DFT results

Within GGA-PBEsol, the (100) surface plane of Pt$_{4}$Cu$_{5}$Ge (No. 2) (8.5 Å thick film) is found to have a specific surface energy of 1.90 J m-2. Within r2SCAN+rVV10, the (10-10) surface plane of K$_{2}$Mg$_{2}$Si$_{2}$O$_{7}$ (No. 162) (4.4 Å thick film) is found to have a specific surface energy of 1.11 J m-2. The (100) surface plane of Sc$_{2}$Au$_{2}$Zn$_{3}$ (No. 12) (4.4 Å thick film) was studied in PET-OMAD-S (machine-learned potential), where its specific surface energy equals 1.36 J m-2. The (110) surface plane of Ni$_{3}$Sn$_{2}$Sb (No. 63) (5.9 Å thick film) was studied in DFT-LDA (remark: doubtful: it includes the strain energy of another functional's geometry), where its specific surface energy equals 1.45 J m-2. Within GGA-PBEsol, the (100) surface plane of HfCuGe$_{2}$ (No. 129) (5.6 Å thick film) is found to have a specific surface energy of 1.93 J m-2. Within HSE, the (10-11) surface plane of Ag$_{3}$CuIn$_{3}$ (No. 194) (7.6 Å thick film) (remark: doubtful: it includes the strain energy of another functional's geometry) is found to have a specific surface energy of 0.69 J m-2. The (10-10) surface of Au5In2Sb2 (P-3m1) (14.2 Å film) was studied in GGA-PBEsol, where its specific surface energy equals 0.41 J m-2. Within r²SCAN, the (110) surface plane of Mg$_{2}$ZnS$_{2}$Se (No. 36) (6.0 Å thick film) is found to have a specific surface energy of 0.53 J m-2. The (010) surface of HfO2 (Pbcn) (11.4 Å film) was studied in r²SCAN, where its specific surface energy equals 1.50 J m-2. The (10-10) surface of MgSc2SnO6 (P-3m1) (5.8 Å film) was studied in r²SCAN, where its specific surface energy equals 0.91 J m-2. The (11-20) surface plane of SrPdP (No. 187) (6.1 Å thick film) was studied in HSE (remark: doubtful: it includes the strain energy of another functional's geometry), where its specific surface energy equals 1.07 J m-2. Within N12, the (001) surface plane of pyrite-type GeN$_{2}$ (7.0 Å thick film) is found to have a specific surface energy of 1.67 J m-2. Within HSE, the (100) surface plane of LaAuO$_{3}$ (No. 11) (3.8 Å thick film) is found to have a specific surface energy of 0.54 J m-2. Within r²SCAN, the (110) surface of K2NaCrH6 (Fm-3m) (5.7 Å film) is found to have a specific surface energy of 0.50 J m-2. Within GGA-PBEsol, the (0001) surface plane of TaRu$_{3}$ (No. 166) (8.8 Å thick film) is found to have a specific surface energy of 2.56 J m-2. Within GGA-PBEsol, the (100) surface plane of ZrGa$_{2}$Al (No. 119) (3.9 Å thick film) is found to have a specific surface energy of 1.75 J m-2. The (100) surface plane of YAu$_{2}$Ga$_{2}$ (No. 129) (6.4 Å thick film) was studied in r²SCAN, where its specific surface energy equals 1.15 J m-2. Within HSE, the (010) surface plane of ordered Cd$_{0.25}$Zn$_{0.75}$Se$_{0.5}$Te$_{0.5}$ (No. 8) (10.5 Å thick film) is found to have a specific surface energy of 0.23 J m-2. The (010) surface plane of InAlTe$_{3}$ (No. 9) (6.4 Å thick film) was studied in r²SCAN, where its specific surface energy equals 0.32 J m-2. Within HISS, the (010) surface plane of Ba$_{3}$Ag$_{4}$Sn$_{2}$ (No. 12) (9.6 Å thick film) (remark: doubtful: it includes the strain energy of another functional's geometry) is found to have a specific surface energy of 0.61 J m-2. Within PET-OMAD-S (machine-learned potential), the (110) surface plane of Ti$_{8}$Nb (No. 139) (12.3 Å thick film) is found to have a specific surface energy of 1.56 J m-2. The (110) surface of Pd3CuIn2 (P4/mmm) (6.9 Å film) was studied in GGA-PBEsol, where its specific surface energy equals 1.04 J m-2. Within r²SCAN, the (100) surface plane of YIr$_{4}$Ge$_{6}$ (No. 121) (9.9 Å thick film) is found to have a specific surface energy of 1.87 J m-2. The (100) surface plane of BaCaSb (No. 129) (12.3 Å thick film) was studied in MACE-MPA-0 (machine-learned potential), where its specific surface energy equals 0.38 J m-2. The (100) surface plane of ordered Sr$_{0.5}$Ca$_{0.5}$Si$_{2}$ (No. 119) (4.3 Å thick film) was studied in r²SCAN, where its specific surface energy equals 0.91 J m-2. The (110) surface of LaPt2SnP (P4/nmm) (6.7 Å film) was studied in PET-OMat-S (machine-learned potential), where its specific surface energy equals 0.84 J m-2. The (100) surface plane of Ta$_{3}$Ni$_{4}$ (No. 139) (7.8 Å thick film) was studied in HSE (remark: doubtful: it includes the strain energy of another functional's geometry), where its specific surface energy equals 3.14 J m-2. The (010) surface plane of Pt$_{5}$In (No. 65) (11.9 Å thick film) was studied in r²SCAN, where its specific surface energy equals 1.97 J m-2. Within HSE, the (001) surface plane of MnAu$_{5}$Cu$_{6}$ (No. 71) (5.9 Å thick film) (remark: doubtful: it includes the strain energy of another functional's geometry) is found to have a specific surface energy of 1.14 J m-2. Within HSE, the (0001) surface plane of hexagonal lanthanum(III) bromide (No. 176) (11.1 Å thick film) is found to have a specific surface energy of 0.28 J m-2. The (100) surface plane of Ag$_{2}$HgGeTe$_{4}$ (No. 121) (15.8 Å thick film) was studied in PET-OMAD-S+D3(BJ) (machine-learned potential), where its specific surface energy equals 0.62 J m-2. The (110) surface plane of zinc metavanadate (No. 38) (5.6 Å thick film) was studied in OFR2 (remark: doubtful: it includes the strain energy of another functional's geometry), where its specific surface energy equals 0.47 J m-2.